Compound & Space group & Theory & D(E) averaged from about 0.2 eV below to about 0.2 eV above EF [states/eV per atom] \\
\hline
As2 C2 Hf1 Zr3 & P3m1 & HSEsol+SOC & 0.401 \\